First-principles data

Within vdW-DF-cx, Cu2HgSiS4 (Pc, monoclinic) is found to have a hole mass (harmonic mean over directions) of 0.477 m_e.
CaAgSeCl (R-3m) was studied in TASK, where its hole mass (harmonic mean over directions) equals 0.938 m_e.
Within r²SCAN, In5P3As2 (R3m, rhombohedral) is found to have a hole mass (harmonic mean over directions) of 0.108 m_e.
Within r²SCAN, Mg3Ga2O6 (R3m) (remark: doubtful) is found to have a hole mass (harmonic mean over directions) of 2.624 m_e.
Within TASK, Cs2PbZn2Se4 (C2/m) is found to have a hole mass (harmonic mean over directions) of 1.105 m_e.
InAlB2As4 (Pmm2) was studied in HLE17 (remark: doubtful), where its hole mass (harmonic mean over directions) equals 0.169 m_e.
Within PBEsol, GaAl3P3Sb (Amm2, orthorhombic) is found to have a hole mass (harmonic mean over directions) of 0.195 m_e, a shear modulus (Hill average) of 41.23 GPa, a Young's modulus (Hill average) of 104.7 GPa, a Poisson's ratio (Hill average) of 0.269 and a Vickers hardness (empirical estimate) of 6.226 GPa.
Within HSE12s+SOC, RbTlO (R3m, rhombohedral) (remark: doubtful) is found to have a hole mass (harmonic mean over directions) of 2.483 m_e.